First-principles data

crystal	space group	system	method	remark	result
silicon	-	Co_i-Ge_Si, charge +1, spin 1, about C2v symmetry, nucleus: Si with 4 Si at 2.36 to 2.39 Å and 1 Co at 2.75 Å, 2.75 Å from the atom with the most spin, mean of 4 alike	DD-PBE0 on HSE06 geometries	-	∫(ρ↑ − ρ↓) dV over the atom's Voronoi cell 0.002 electrons
polar orthorhombic hafnium oxide	Pca21, #29	V_O-V_Hf, charge -3, spin 1/2, on the O site with 3 Hf at a mean 2.10 Å, about C1 symmetry, nucleus: Hf with 6 O at 2.02 to 2.24 Å, with the most spin	r2SCAN on HSE06 geometries	the electron may be partly the host's own	∫(ρ↑ − ρ↓) dV over the atom's Voronoi cell 0.327 electrons
beta-silicon nitride	-	P_Si-O_N, charge -1, spin 1/2, on the N site with 3 Si at a mean 1.73 Å, about C1 symmetry, nucleus: P with 2 N at 1.74 to 1.76 Å, part of the defect and with the most spin	HSE06	this charge is never the stable one	∫(ρ↑ − ρ↓) dV over the atom's Voronoi cell 0.576 electrons; l = 0 projected spin population in the atom's PAW sphere 0.022 electrons; PAW-sphere p spin population of the atom 0.355 electrons; atomic d spin population ρd (PAW sphere) 0.012 electrons
3C-SiC	F-43m	B on C's site, 3C polytype, charge 0, spin 1/2, about C1 symmetry, nucleus: C with 4 Si at 1.89 to 1.91 Å, 3.04 Å from the atom with the most spin	r2SCAN on HSE06 geometries	-	∫(ρ↑ − ρ↓) dV over the atom's Voronoi cell 0.065 electrons
alpha-quartz silica	-	V_O-C_Si, charge -1, spin 1/2, about C1 symmetry, nucleus: C with 2 O at 1.35 to 1.38 Å and 1 Si at 1.87 Å, part of the defect and with the most spin	r2SCAN on HSE06 geometries	-	∫(ρ↑ − ρ↓) dV over the atom's Voronoi cell 0.693 electrons